DFT results

Task: estimate the r2SCAN with HSE06's shift result for non-crystalline Si0.36Al0.33Sr0.31O0.731N0.529 (remark: a learned potential made the glass).
Answer: theoretical Tauc-plot optical bandgap 4.30 eV and index of refraction (n) for 633 nm light 1.818

Q: What does r2SCAN+rVV10 give for non-crystalline Si0.84B0.16O0.608N0.875 (remark: a learned potential made the glass)?
A: The mass density (ρ) is 2.748 g cm⁻³, the Young's modulus (Y) is 180 GPa, the mean number of nearest neighbours around a cation is 3.83, the mean bond length is 1.671 Å and the energy of formation ΔEf is -1.71 eV per atom.

Task: estimate the r2SCAN with HSE06's shift result for amorphous Hf92Al8 oxynitride with 27% N (remark: a learned potential made the glass).
Answer: theoretical Tauc-plot optical bandgap 3.86 eV and index of refraction (n) for 633 nm light 2.279

Q: What does r²SCAN give for non-crystalline 41.6Al2O3–40MgO–18.4B2O3 (mol%) (remark: a learned potential made the glass)?
A: The low-frequency dielectric constant is 7.28.

Q: What does r2SCAN+rVV10 give for amorphous Sn34Al32In20Ga14 oxide (remark: a learned potential made the glass)?
A: The mass density (ρ) is 5.602 g cm⁻³, the Young's modulus (Y) is 132 GPa, the mean number of nearest neighbours around a cation is 5.24, the mean bond length is 1.992 Å and the energy of formation ΔEf is -2.22 eV per atom.

Q: What does r²SCAN give for non-crystalline 67.5SiO2–28.5Al2O3–4B2O3 (mol%) (remark: a learned potential made the glass)?
A: The low-frequency dielectric constant is 5.14.

Task: estimate the r2SCAN with HSE06's shift result for non-crystalline 33.3B2O3–66.7SiO2 (mol%) (remark: a learned potential made the glass).
Answer: theoretical Tauc-plot optical bandgap 8.16 eV and index of refraction (n) for 633 nm light 1.462

Task: estimate the r2SCAN with HSE06's shift result for non-crystalline 71.5ZrO2–21.2Y2O3–7.3TiO2 (mol%) (remark: a learned potential made the glass).
Answer: theoretical Tauc-plot optical bandgap 4.82 eV and index of refraction (n) for 633 nm light 2.118

Task: estimate the r2SCAN with HSE06's shift result for non-crystalline 40HfO2–40ZrO2–20BaO (mol%) (remark: a learned potential made the glass).
Answer: theoretical Tauc-plot optical bandgap 5.33 eV and index of refraction (n) for 633 nm light 2.033

Task: estimate the r2SCAN with HSE06's shift result for non-crystalline 19.9Nb2O5–4.3Al2O3–75.8TeO2 (mol%) (remark: a learned potential made the glass).
Answer: theoretical Tauc-plot optical bandgap 3.55 eV and index of refraction (n) for 633 nm light 2.172

Q: What does r2SCAN with HSE06's shift give for amorphous Si85Sr15 oxynitride with 26% N (remark: a learned potential made the glass)?
A: The theoretical Tauc-plot optical bandgap is 5.49 eV and the index of refraction (n) for 633 nm light is 1.648.

Task: estimate the r²SCAN result for non-crystalline Hf0.87Mg0.13O1.225N0.43 (remark: a learned potential made the glass).
Answer: low-frequency dielectric constant 22.4

Q: What does r2SCAN+D3 give for non-crystalline Sb15Ge12Se73 (remark: a learned potential made the glass)?
A: The per-atom formation energy is -0.113 eV per atom.

Task: estimate the r²SCAN result for amorphous Si80Al20 oxynitride with 48% N (remark: a learned potential made the glass).
Answer: low-frequency dielectric constant 6.92

Q: What does r²SCAN give for non-crystalline 44SnO2–29SiO2–27ZnO (mol%) (remark: a learned potential made the glass)?
A: The low-frequency dielectric constant is 10.4.

Q: What does r²SCAN give for non-crystalline Sb39P11Te50 (remark: a learned potential made the glass)?
A: The low-frequency dielectric constant is 49.4.